Simulation summary

silanol-terminated alpha-quartz SiO₂ (0001) surface, 9.7 OH nm⁻², all geminal, etch step (*O)SiF3 + HF(g) → *OH + SiF4(g) (HF breaking the last Si-O back bond; once the site has reacted with 1 HF), 1.44 nm² cell; transition-state theory on rev-vdW-DF2//r2SCAN+rVV10 (remark: r2SCAN+rVV10 missed its lab check on barriers; a higher saddle may lie on the way); lg(r/s⁻¹) per free surface site at 25 °C, starting from the gas at a pressure of 1 Torr -15.1; lg(r/s⁻¹) per free surface site at 250 °C, starting from the gas at a pressure of 1 Torr -8.0; lg(r/s⁻¹) per free surface site at 600 °C, starting from the gas at a pressure of 1 Torr -4.1; log10 of the rate coefficient in s⁻¹ for crossing the activation barrier from the adsorbed state, 25 °C -12.3; log10 of the rate coefficient in s⁻¹ for crossing the activation barrier from the adsorbed state, 250 °C -2.1; log10 of the rate coefficient in s⁻¹ for crossing the activation barrier from the adsorbed state, 600 °C 3.4
otherwise hydrogen-covered (000-1) face of 4H-SiC with bilayer steps, reaction PH3(g) → PH2* + H* (dissociative adsorption) at two neighbouring atoms of a step's edge (bare Si and bare Si), 2.62 nm² cell; transition-state theory on RPBE//r2SCAN+rVV10 (remark: r2SCAN+rVV10 missed its lab check on barriers; a barrierless path may exist; a spin crossing wasn't calculated; a structure isn't fully relaxed; its electronic state is in doubt); log rate (base 10, s⁻¹ per free site) with the gas at 1 Torr as the initial state, at 1100 °C 1.6; log rate (base 10, s⁻¹ per free site) with the gas at 1 Torr as the initial state, at 1350 °C 1.9; log rate (base 10, s⁻¹ per free site) with the gas at 1 Torr as the initial state, at 1600 °C 2.0
otherwise H-terminated Si(110), reaction Si3H8(g) → SiH(SiH3)2* + H* (dissociative adsorption) at two bonded surface atoms (bare Si and bare Si), 1.25 nm² cell; transition-state theory on rev-vdW-DF2//r2SCAN+rVV10 (remark: r2SCAN+rVV10 missed its lab check on barriers); log rate (base 10, s⁻¹ per free site) with the gas at 1 Torr as the initial state, at 400 °C 1.6; log rate (base 10, s⁻¹ per free site) with the gas at 1 Torr as the initial state, at 600 °C 1.4; log rate (base 10, s⁻¹ per free site) with the gas at 1 Torr as the initial state, at 800 °C 1.3; log rate (base 10, s⁻¹ per free site) with the gas at 1 Torr as the initial state, at 1000 °C 1.3; lg(k/s⁻¹), adsorbed state → TS, at 400 °C 9.8; lg(k/s⁻¹), adsorbed state → TS, at 600 °C 10.4
clean Si(001)-2×1, reaction PH3(g) → PH2* + H* (dissociative adsorption; PH2 goes to the Si atom and H to the Ge atom) at the two atoms of one dimer (bare Si and bare Ge), 2.36 nm² cell; transition-state theory on rev-vdW-DF2//r2SCAN+rVV10 (remark: r2SCAN+rVV10 missed its lab check on barriers); log rate (base 10, s⁻¹ per free site) with the gas at 1 Torr as the initial state, at 400 °C 4.2; log rate (base 10, s⁻¹ per free site) with the gas at 1 Torr as the initial state, at 600 °C 3.7; log rate (base 10, s⁻¹ per free site) with the gas at 1 Torr as the initial state, at 800 °C 3.5; log rate (base 10, s⁻¹ per free site) with the gas at 1 Torr as the initial state, at 1000 °C 3.4; lg(k/s⁻¹), adsorbed state → TS, at 400 °C 6.5; lg(k/s⁻¹), adsorbed state → TS, at 600 °C 7.9